Simulation summary

* single Ca adatom on a free-standing pristine 1H-MoS₂ monolayer: rev-vdW-DF2 on r²SCAN+rVV10 geometries (remark: not checked against measurements; assumes that the spin changes freely) barrier to pass through the sheet from where it lands 6.24 eV